aqueous [ReO$_{3}$F(OH)]⁻ ion, distorted trigonal bipyramidal, singlet | B3LYP-D4/C-PCM with no outer waters | bond length from Re to F: 2.047 Å | bond length from Re to oxo: 1.725 Å | bond length from Re to hydroxide: 1.941 Å